## BrCl5Cs2Pb2 (Cm, monoclinic)
PBEsol results
static permittivity: 16